DFT results

Al2B2NAs3 (space group Amm2, no. 38)
functional: HSE06
density of states within about 0.2 eV of the Fermi level: 0.093 states/eV per atom